Simulation summary

Q: What does PBEsol on HSE06 geometries give for a defect pair of an aluminum-on-hafnium substitution and a tungsten-on-hafnium substitution (AlHf–WHf) in monoclinic HfO2 (charge -1, spin 1, about C1 symmetry, nucleus: O with 1 W at 2.14 Å and 3 Hf at 2.15 to 2.26 Å, 2.14 Å from the atom with the most spin)?
A: The isotropic ¹⁷O hyperfine constant A_iso is 1.30 MHz, the ¹⁷O anisotropic HFCC A_aniso (A∥ = A_iso + 2A_aniso) is 2.26 MHz, the C_Q(¹⁷O) is -1.88 MHz and the site spin magnetisation (Voronoi-cell integration) is 0.075 electrons.

Q: What does r2SCAN on HSE06 geometries give for a defect pair of a zinc-on-aluminum substitution and a zirconium-on-aluminum substitution (ZnAl–ZrAl) in α-Al2O3 (charge -1, spin 1/2, about C1 symmetry, nucleus: O with 2 Al at 1.78 to 1.88 Å, 1 Zn at 1.95 Å and 1 Zr at 2.14 Å, 2.14 Å from the atom with the most spin) (remark: in a test radical the isotropic part was over 25% off the all-electron value)?
A: The isotropic ¹⁷O hyperfine constant A_iso is -13.0 MHz and the ¹⁷O anisotropic HFCC A_aniso (A∥ = A_iso + 2A_aniso) is -3.61 MHz.

Task: estimate the r2SCAN on HSE06 geometries result for Ga on Hf's site next to Y on Hf's site in HfZrO4 (Pc) (polar orthorhombic phase, Hf and Zr in alternate (001) planes, charge -1, spin 1/2, about C1 symmetry, nucleus: O with 1 Zr at 2.06 Å, 1 Hf at 2.10 Å and 1 Y at 2.15 Å, 2.92 Å from the atom with the most spin) (remark: a lower, rearranged state exists; in a test radical the isotropic part was over 25% off the all-electron value).
Answer: isotropic ¹⁷O hyperfine constant A_iso -5.45 MHz and ¹⁷O anisotropic HFCC A_aniso (A∥ = A_iso + 2A_aniso) -4.80 MHz

Q: What does PBEsol on HSE06 geometries give for a tantalum-on-zirconium substitution (TaZr) in baddeleyite (ZrO2) (charge 0, spin 1/2, about C1 symmetry, nucleus: O with 1 Ta at 2.05 Å and 2 Zr at 2.05 to 2.17 Å, 2.05 Å from the atom with the most spin)?
A: The isotropic ¹⁷O hyperfine constant A_iso is 3.94 MHz, the ¹⁷O anisotropic HFCC A_aniso (A∥ = A_iso + 2A_aniso) is -1.84 MHz, the C_Q(¹⁷O) is -1.22 MHz and the site spin magnetisation (Voronoi-cell integration) is 0.027 electrons.

Task: estimate the HSE result for a defect pair of a scandium-on-magnesium substitution and a titanium-on-magnesium substitution (ScMg–TiMg) in MgO (Fm-3m) (charge +1, spin 1, about C2v symmetry, nucleus: O with 5 Mg at 2.10 to 2.13 Å and 1 Ti at 2.13 Å, 2.13 Å from the atom with the most spin, mean of 2 alike).
Answer: isotropic ¹⁷O hyperfine constant A_iso 0.43 MHz, ¹⁷O anisotropic HFCC A_aniso (A∥ = A_iso + 2A_aniso) -1.88 MHz, C_Q(¹⁷O) 0.64 MHz, EFG asymmetry (V_xx − V_yy)/V_zz 0.61, site spin magnetisation (Voronoi-cell integration) 0.032 electrons and p-orbital spin population in the atom's PAW sphere 0.006 electrons

Q: What does PBEsol on HSE06 geometries give for a defect pair of a tin-on-gallium substitution and the oxygen self-interstitial (Sn_Ga–O_i) in monoclinic Ga2O3 (charge 0, spin 1/2, on the Ga site with 6 O at a mean 2.00 Å, about C1 symmetry, nucleus: O with 3 Ga at 1.84 to 1.93 Å, 2.15 Å from the atom with the most spin) (remark: this charge is never the stable one)?
A: The isotropic ¹⁷O hyperfine constant A_iso is -46.8 MHz, the ¹⁷O anisotropic HFCC A_aniso (A∥ = A_iso + 2A_aniso) is -33.0 MHz, the C_Q(¹⁷O) is 3.43 MHz and the site spin magnetisation (Voronoi-cell integration) is 0.197 electrons.